Simulation summary

| formula | symmetry | case | method | remark | result |
|---|---|---|---|---|---|
| monoclinic Ga2O3 | - | (C_O + N_O) complex, charge 0, spin 1/2, on the O site with 3 Ga at a mean 1.87 Å and the O site with 3 Ga at a mean 1.87 Å, about Cs symmetry, nucleus: O with 3 Ga at 1.84 to 1.96 Å, 3.11 Å from the atom with the most spin, mean of 2 alike | PBEsol on HSE06 geometries | this charge is never the stable one | isotropic ¹⁷O hyperfine coupling a -14.8 MHz; axial ¹⁷O hyperfine coupling b (A∥ = a + 2b) -5.50 MHz; quadrupole coupling eQVzz/h of ¹⁷O 6.82 MHz; net spin on the atom (in its Voronoi cell) 0.034 electrons |
| amorphous indium gallium oxide (1:5 In:Ga) with one O replaced by F | - | at an O site originally bonded to Ga at 1.80 Å, Ga at 1.85 Å, Ga at 1.95 Å | HSE06 (relaxed in HSE06) | a learned potential made the glass; not checked against measurements; one site in one model | reaction energy of filling the O vacancy (negative if favourable) (from ½F2, charge 0 when empty and +1 when filled, Fermi level at the conduction band minimum) -3.58 eV; reaction energy of filling the O vacancy (negative if favourable) (from ½F2, charge +2 when empty and +1 when filled, Fermi level at the conduction band minimum) -5.58 eV |
| bare TiN(100) | - | C atom (bonded to H and 2 C, and to Ti of the surface) of intact adsorbed CoCp(CO)2, coverage 0.86 per nm² | r2SCAN ΔSCF on r2SCAN+rVV10 geometries | not checked against measurements; partly dissociated, with a bond stretched by over 18% | core-level C 1s binding-energy shift (relative to C bonded to H, 2 C and Co in gaseous CoCp(CO)2, after adding the adsorbate-free surface's work function) -4.19 eV; initial-state part of the C 1s shift (relative to C bonded to H, 2 C and Co in gaseous CoCp(CO)2, after adding the adsorbate-free surface's work function) -1.97 eV; final-state (screening) part of the C 1s shift (relative to C bonded to H, 2 C and Co in gaseous CoCp(CO)2, after adding the adsorbate-free surface's work function) -2.22 eV |
| isolated neutral P–P atom pair | - | lowest electronic state found, head-on collision, by centre-of-mass energy | scalar-relativistic MP2 | not checked against measurements | distance of closest approach (at 1000 eV) 0.4171 Å; distance of closest approach (at 3000 eV) 0.2512 Å |
| Al2MgO4 spinel | Fd-3m | As_i, in the growth that favours it most, with chemical potentials relative to the elements of 0 eV for As | r2SCAN with HSE06 band edges | a lower state may be missing; an unsure finite-size correction; not checked against measurements | formation energy with Fermi level at valence band top (charge +5) -5.74 eV; formation energy with Fermi level at valence band top (charge +4) -3.39 eV; formation energy with Fermi level at valence band top (charge +3) -2.22 eV |
| B20 AlPd | - | r2SCAN structure | r²SCAN | - | mean Fermi velocity 6.69 ×10⁵ m/s |
| the reaction Ir(acac)2* + H* → Ir(acac)* + Hacac* on Al/Ir-terminated IrAl(110) | - | Hacac: acetylacetone (enol), acac: acetylacetonate | harmonic transition-state theory on RPBE//rev-vdW-DF2 | the barrier may be far too high, as the path may not begin at the reactant's lowest pose; DFT didn't follow the whole path | log10 of the forward rate constant in s⁻¹ (200 °C, per site at unit coverages) -9.9; log10 of the forward rate constant in s⁻¹ (300 °C, per site at unit coverages) -5.8; log10 of the forward rate constant in s⁻¹ (400 °C, per site at unit coverages) -2.9; log10 of the backward rate constant in s⁻¹ (300 °C, per site at unit coverages) -4.4 |
| gas-phase reaction SnHCl3 → SnHCl2 + Cl | - | - | PBE0-D3(BJ) | - | bond dissociation enthalpy at 298 K 360.1 kJ/mol; reaction entropy at 298 K and 1 bar 144 J/(mol K) |
| 4H-CSi | P6_3mc | Co_Si, 4H polytype, charge -1, spin 2, on the hexagonal site of Si, about Cs symmetry, nucleus: Si with 4 C at 1.84 to 1.90 Å, 3.08 Å from the atom with the most spin | DD-PBE0 on HSE06 geometries | the ground state is unsure; the isotropic part lacks core polarization | isotropic ²⁹Si hyperfine coupling a -3.03 MHz; axial ²⁹Si hyperfine coupling b (A∥ = a + 2b) -0.76 MHz |
| clean NiSi(010) (Pnma setting, b the shortest axis) | - | C atom (in C2H5S; bonded to 3 H and C) of reacted EtSH (split into C2H5S (on Si) and H (on Si)), coverage 0.89 per nm² | r2SCAN on r2SCAN+rVV10 geometries | the thin slab distorts; the surface is metastable, as it has a lower form; other products may be lower | Bader charge of C (ground state) 0.11 e; Bader charge of C (with the core hole, counting its charge) -1.10 e; adsorbate's gain of Bader electrons with the core hole (which overstates the charge transfer) 0.39 |
| bare W(110) slab | - | reaction Hf(NMe2)4 → C8H23HfN4* + H* (by C-H scission; Hf(NMe2)4 = tetrakis(dimethylamido)hafnium) at a full inhibitor layer of 1-hexyne (bound by BuCCH → C6H9* + ½ H2; 5.4 per nm²), less one molecule per cell,, 1.48 nm² cell, gas at 10 Pa | transition-state theory on r2SCAN+rVV10 | not checked against measurements; a product has no bond to the surface, and might desorb; assumes that the H is carried off; with estimated vibrations | log10 of the net rate per site in s⁻¹, ignoring competing reactions (150 °C) -17.3; log10 of the net rate per site in s⁻¹, ignoring competing reactions (250 °C) -15.3; log10 of the net rate per site in s⁻¹, ignoring competing reactions (350 °C) -13.9 |
| Ge atom inserted into amorphous TiN | - | relaxed from the largest voids, mean over sites | r²SCAN | a learned potential made the glass | Bader charge of Ge (at rest) 0.07 e; Bader volume of Ge (at rest) 17.2 Å³; magnetic moment of Ge (at rest) 0.0 μB; distance from Ge to its nearest atom (at rest) 1.96 Å |
| O-site vacancy in an amorphous InGaZnO4 model cooled at 3 K/ps | - | 168-atom sample no. 5 | r2SCAN + transition-state theory | a learned potential made the glass; not checked against measurements | log10 of the defect's diffusivity in cm²/s (at 100 °C, Fermi level at the conduction band minimum, with trapping at charge 0) -22.8; log10 of the defect's diffusivity in cm²/s (at 200 °C, Fermi level at the conduction band minimum, with trapping at charge 0) -18.1; log10 of the defect's diffusivity in cm²/s (at 300 °C, Fermi level at the conduction band minimum, with trapping at charge 0) -15.1; log10 of the defect's diffusivity in cm²/s (at 400 °C, Fermi level at the conduction band minimum, with trapping at charge 0) -13.0 |
| Si dangling bond with two N and one O back bonds near the Si(001)/Si4O5N2 interface | - | 4.1 Å into the amorphous Si4O5N2 from interface 1, total charge 0, reaction: Si-H → bare Si + H on a nearby anion | r2SCAN + harmonic transition-state theory | one path at one site in one model; an end point may not be fully relaxed; more than one step, with one saddle converged; only H's modes are counted; no tunnelling; not checked against measurements | kinetic isotope effect on the reverse rate, hydrogen over deuterium (at 125 °C) 3.8; kinetic isotope effect on the reverse rate, hydrogen over deuterium (at 400 °C) 2.4 |
| bare Cu(111) slab | - | reaction [C6H5S]* + Hf(NMe2)4 → NMe2* + [C6H5S]Hf(NMe2)3 (Hf(NMe2)4 = tetrakis(dimethylamido)hafnium) at a full inhibitor layer of benzenethiol (bound by PhSH → C6H5S* + ½ H2; 5.4 per nm²), less one molecule per cell,, 1.48 nm² cell | r2SCAN+rVV10 | not checked against measurements; a higher saddle may lie on the way; an inhibitor lifts off the surface, over an unknown barrier; from a constrained structure, not a true saddle | transition-state energy (relative to the separated reactants) 1.72 eV; activation barrier (from the adsorbed state) 2.38 eV |
| otherwise hydrogen-terminated Si(001)-2×1 surface | - | reaction Si2Cl6(g) → Si2Cl5* + Cl* (dissociative adsorption) at the two atoms of one dimer (bare Si and bare Si), 2.36 nm² cell | r2SCAN+rVV10 | - | Si-Si distance at the transition state (a bond that the reaction forms) 2.62 Å; Cl-Si distance at the transition state (a bond that the reaction forms) 3.34 Å; Si-Cl distance at the transition state (a bond that the reaction breaks) 2.14 Å |
| antiparallel bilayer of CdI2-type ZnCl2 on H-MoTe2 with its upper layer shifted 5/6 of the cell's long diagonal from AbA AcB stacking | - | sites lettered from the bottom, anions in capitals, strained to a common lattice, AbA BaC is at 1/3 | r2SCAN+rVV10 | not checked against measurements | energy relative to AbA BaC stacking 35.83 meV per unit cell; interlayer spacing between the facing atomic planes 3.753 Å; electrostatic potential step (vacuum above minus below) 99.5 mV |
| clean (0001)-oriented α-Al2O3 surface | - | surface Al atom (bonded to 3 O, and to I of the adsorbate; 0.8 Å above the adsorbate-free surface's top heavy atom; one of 3 alike) beside reacted SiI4 (split into I3Si (on Al and O) and I (on Al)), coverage 0.73 per nm² | HSE06 ΔSCF on r2SCAN+rVV10 geometries | its lab check passed, but had no case like this; other products may be lower | core-level Al 2p3/2 binding-energy shift (relative to the substrate's own line) 0.21 eV |
| quartz (O2Si) | P3_221 | (Sn_Si + Li_i) complex, charge +1 | r²SCAN | such values missed their lab check | initial-state O 1s binding-energy shift from the perfect crystal (mean over 2 atoms 1.4 Å from the defect's centre) 1.33 eV; initial-state Si 2p binding-energy shift from the perfect crystal (mean over 2 atoms 2.8 Å from the defect's centre) 0.79 eV; initial-state O 1s binding-energy shift from the perfect crystal (mean over 2 atoms 2.9 Å from the defect's centre) 1.08 eV; initial-state O 1s binding-energy shift from the perfect crystal (mean over 2 atoms 3.2 Å from the defect's centre) 1.42 eV; initial-state O 1s binding-energy shift from the perfect crystal (mean over 2 atoms 3.6 Å from the defect's centre) 0.81 eV; initial-state Si 2p binding-energy shift from the perfect crystal (mean over 2 atoms 3.8 Å from the defect's centre) 0.62 eV |
| wurtzite AlN with 2.08% Mg on the cation sublattice and 2.08% O on the anion sublattice | - | stress-free, one quasi-random Al47MgN47O cell, single domain | HSE | not checked against measurements | elastic constant C11 400 GPa; elastic constant C12 140 GPa; elastic constant C13 110 GPa; elastic constant C33 371 GPa; elastic constant C44 121 GPa |
| otherwise H-covered Si(001)-2×1 | - | reaction GeCl4(g) → GeCl3* + Cl* (dissociative adsorption; GeCl3 goes to the Ge atom and Cl to the Si atom) at the two atoms of one dimer (bare Si and bare Ge), 2.36 nm² cell | HSE06-D3(BJ)//r2SCAN+rVV10 with a ωB97M-V cluster correction | not checked against measurements | adsorption energy before reaction (negative if bound) -0.57 eV; reaction energy (from the separated reactants to the product) -3.25 eV |
| pair of neutral Ne and K atoms in vacuum | - | lowest electronic state found, the interaction energy over the bare nuclei's repulsion | scalar-relativistic r2SCAN | not checked against measurements | screening function (2.6 Å apart) 0.000105; screening function (2.8 Å apart) 6.73e-05; screening function (3 Å apart) 4.87e-05 |
| shorted metal-ferroelectric-metal structure of Pca2_1 ZrO2(001) with Mo-terminated MoN(0001) as top and bottom electrodes | - | 8 cation planes thick, NiAs-type MoN strained to fit the film, abrupt single-domain model, polarization counted from cubic fluorite | TASK on r2SCAN+rVV10 geometries | the same calculation in HSE06 missed its lab check; the electrode is strained by up to 7.6% | electron barrier (interface that the polarization points away from) 1.48 eV; electron barrier (interface that the polarization points toward) 2.25 eV; hole barrier (interface that the polarization points away from) 3.63 eV; hole barrier (interface that the polarization points toward) 2.87 eV |
| NTa | P-6m2 | unsupported 1.01-nm-thick nanosheet with (0001) faces, made, 7 atomic layers, both faces Ta-terminated | r²SCAN | magnetic here, unlike the bulk, perhaps spuriously | relaxed interlayer spacing (layers 1 and 2 from the top) 1.467 Å; relaxed interlayer spacing (layers 2 and 3 from the top) 1.416 Å; relaxed interlayer spacing (layers 3 and 4 from the top) 1.450 Å |
| rutile TiO2 | P42/mnm | Pd on Ti's site | HSE | a further charge may be stable; a charge may not be stable; a lower state may be missing | lowest stable charge -4 e |
| Σ17 (530) symmetric grain boundary with tilt axis [001] in fcc-Au | - | - | GGA-PBEsol | the same calculation in r2SCAN missed its lab check | grain boundary energy 0.540 J/m² |
| amorphous form of In2O3 | - | O atom (bonded to 4 In; 2.53 Å from the defect) at interstitial H (charge -1; as a hydroxyl; nearest metals In at 2.5 Å, In at 2.5 Å, In at 2.6 Å, In at 2.8 Å and In at 2.8 Å) | r²SCAN | not checked against measurements; a learned potential made the glass; it may ionize in a larger cell; metals trap two of the electrons, and in HSE06 such forms are almost never as stable as charge +1; includes a lasting rearrangement of the glass; without the cell's charged background, about 0.2 eV higher per unit of positive charge; with the core hole its sign may differ | initial-state O 1s binding-energy shift (relative to its element's mean in the defect-free film) 0.05 eV; initial-state O 1s binding-energy shift (relative to the same atom without the defect) -0.44 eV |
| diffusion of the Si self-interstitial along the coincidence interface of C54 TiSi2(001) with Si-terminated 3C-SiC(111) | - | matched at 3:7 surface cells, rotated by 10.7°, SiC strained by 1.6% and 1%, with a the shortest axis and c the longest | r²SCAN | this method missed its lab check; an idealized interface; may depend on the cell's width | migration barrier (along [110]) 0.95 eV; migration barrier (in the plane, perpendicular to [110]) 0.95 eV; migration barrier in the easiest direction minus the bulk's 0.89 eV; migration barrier in the easiest direction minus the bulk's, plus the segregation energy 0.18 eV |
| Sn_In point defect in suspended monolayer InSe | - | - | dielectric-dependent range-separated hybrid r2SCAN | - | most stable charge with Fermi level in mid gap 1 e; highest stable charge 1 e; lowest stable charge -1 e |
| amorphous In-Ga-Zn-O (In:Ga:Zn = 5:1:6) | - | O atom (bonded to 2 In and 1 Zn at 1.92 to 2.10 Å), defect-free, quenched sample 2 | LAK on r2SCAN geometries | such values missed their lab check; a learned potential made the glass; the sign means little, as η is near 1 | quadrupole coupling C_Q of ¹⁷O -3.84 MHz |
| polar orthorhombic Hf0.5Zr0.5O2 (space group 29) with cation-site Gd at 12.5% and compensating O vacancies on 3.12% of the O sublattice | - | (111) film at +2% biaxial strain, one quasi-random Hf14Zr14Gd4O62 cell | r2SCAN+rVV10 | the polar phase is strongly distorted | mean Bader charge of Gd 2.21 e; mean Bader charge of Hf 2.72 e; mean Bader charge of Zr 2.68 e; mean Bader charge of O -1.36 e |
| CH2CHO* → CH2CO* + H* on Ir(111) | - | - | RPBE//rev-vdW-DF2 | - | activation barrier from the adsorbed reactant 0.21 eV |